Simulation summary

NbMoWTiO₈ [Pm, monoclinic]; PET-OMat-S (machine-learned potential) (remark: doubtful: it relaxed to a cell whose proportions differ from the given one's by over 8%); volume per atom 12.1 Å³ per atom
IrAgCuIn [Pmmm, orthorhombic], -2.25% biaxial strain in the (001) plane, other dimensions held; r²SCAN; average nearest-neighbor distance ⟨dNN⟩ 2.685 Å; shortest Ir–neighbor distance in the first coordination shell 2.685 Å; first-shell Ir bond distance (max.) 2.835 Å